DFT results

Calculations on NaMgAsO4 in I-4 with DFT (r2SCAN) yield an effective mass of electrons of 0.49 m₀.
Calculations on Li3Ni2SbO6 in C2/m with r²SCAN+U yield an effective mass of electrons of 0.53 m₀.
With DFT (r2SCAN), we obtain for LiSrIrF6 in P312 an effective mass of electrons of 7.30 m₀.
Calculations on C16H12Cl2N4Zn in P-1 with r²SCAN+rVV10 yield an effective mass of electrons of 3.20 m₀.
Calculations on orthorhombic zinc monoarsenide with DFT (r2SCAN) yield an effective mass of electrons of 0.20 m₀.
With r²SCAN+rVV10, we obtain for BaSrMnS3 in Cmcm an effective mass of electrons of 0.63 m₀.
With DFT (r2SCAN), we obtain for Cd3(BO3)(PO4) in Pna21 an effective mass of electrons of 0.41 m₀.
With r²SCAN+U, we obtain for tetracalcium aluminoferrite in Pnma an effective mass of electrons of 42.00 m₀.
Calculations on CsCaIrCl6 in P312 with r²SCAN+rVV10 yield an effective mass of electrons of 6.80 m₀.
Calculations on Na3CrV2S6 in C2/m with DFT (r2SCAN) yield an effective mass of electrons of 1.30 m₀.
With DFT (r2SCAN), we obtain for KNaS2O7 in P-1 an effective mass of electrons of 0.59 m₀.
With r²SCAN+rVV10, we obtain for Ca2Mg(NO3)6·12H2O in R-3 an effective mass of electrons of 33.00 m₀.
Calculations on CsTl3Br8 in P-3m1 with r²SCAN+rVV10 yield an effective mass of electrons of 0.41 m₀.
Calculations on RbMnSnBr5 in C2/c with r²SCAN+U+rVV10 yield an effective mass of electrons of 1.80 m₀.
Calculations on Li7PaO6 in P1 with DFT (r2SCAN) yield an effective mass of electrons of 46.00 m₀.
Calculations on Cs2GeW3O12 in C2 with DFT (r2SCAN) yield an effective mass of electrons of 4.10 m₀.
With r²SCAN+rVV10, we obtain for Ag2U3S8 in C2/m an effective mass of electrons of 0.72 m₀.
Calculations on Lu(OH)Se in P21/m with DFT (r2SCAN) yield an effective mass of electrons of 1.00 m₀.
Calculations on C2H6ClN5 in P212121 with r²SCAN+rVV10 yield an effective mass of electrons of 7.90 m₀.
With r²SCAN+rVV10, we obtain for LaUSe4 in C2/m an effective mass of electrons of 7.50 m₀.
With r²SCAN+rVV10, we obtain for Sn4TeS3 in Pm an effective mass of electrons of 0.49 m₀.
With r²SCAN+rVV10, we obtain for TlSe-type thallium indium diselenide an effective mass of electrons of 0.43 m₀.
With r²SCAN+U, we obtain for FeSn2V3(PO4)6 in P1 an effective mass of electrons of 23.00 m₀.
With r²SCAN+rVV10, we obtain for Ba2ThPuS6 in P21/c an effective mass of electrons of 9.60 m₀.
With r²SCAN+rVV10, we obtain for Cs4SiS4 in P42/nmc an effective mass of electrons of 0.66 m₀.
With r²SCAN+rVV10, we obtain for BaMn2Sb2 in I4/mmm an effective mass of electrons of 0.35 m₀.
Calculations on Tl3SrZn2F9 in P-3m1 with DFT (r2SCAN) yield an effective mass of electrons of 0.51 m₀.
With r²SCAN+rVV10, we obtain for BSF in Amm2 an effective mass of electrons of 0.67 m₀.
With r²SCAN+rVV10, we obtain for HfI2Br2 in P2/c an effective mass of electrons of 3.10 m₀.
Calculations on Nb2Ir2InBi in I-42d with DFT (r2SCAN) yield an effective mass of electrons of 0.34 m₀.
With r²SCAN+rVV10, we obtain for C18H13Cl2NO3 in P-1 an effective mass of electrons of 5.60 m₀.
Calculations on C8H10N2O2 in P21 with r²SCAN+rVV10 yield an effective mass of electrons of 7.60 m₀.